DFT results

r²SCAN ΔSCF on r²SCAN+rVV10 geometries run on AlN(0001), with OH on three in four of the top Al atoms and H2O on the rest, Cl atom (bonded to B; accepting 2 H bonds from O; one of 3 alike) of intact adsorbed BCl3, coverage 1.00 per nm² (remark: not checked against measurements; the slab has an unscreened polarization field; the surface is metastable, as it has a lower form; a bond of the surface opens) finished: core-level Cl 2p3/2 binding-energy shift (relative to Cl bonded to B in gaseous BCl3) = -3.02 eV, initial-state part of the Cl 2p3/2 shift (relative to Cl bonded to B in gaseous BCl3) = -1.61 eV, final-state (screening) part of the Cl 2p3/2 shift (relative to Cl bonded to B in gaseous BCl3) = -1.41 eV
HSE06 ΔSCF on r²SCAN+rVV10 geometries run on hydroxyl-covered anatase TiO2(001) with a terminal OH density of 4.7 × 10¹⁴ cm⁻², Cl atom (in Cl5Si2; bonded to Si; one of 5 alike) of the adsorbed product of the step O-H* + Si2Cl6 → O-Si(SiCl3)Cl2* + HCl (SiCl3 = trichlorosilyl), adsorption density 0.78 nm⁻² (remark: not checked against measurements; the real surface's full reconstruction is left out; the product may have lower forms) finished: core-level Cl 2p3/2 binding-energy shift (relative to Cl bonded to Si in gaseous Si2Cl6) = -1.12 eV